Calculated properties

Q: What does BEEF-vdW give for PtGe$_{2}$ (Fm$\bar{3}$m, #225) (on the lattice of PtSn2) (remark: without LO-TO splitting)?
A: The top zone-centre optical mode is 66 cm-1.